Calculated properties

Formula  Symmetry  Method  Result
KSbSeS  P2_1/m  DFT-HSE06  computed direct gap Eg^dir 0.64 eV; computed energy gap including spin-orbit interaction 0.56 eV
RuRhInSb4  P4mm  r2SCAN+rVV10  V/N 22.8 Å^3/atom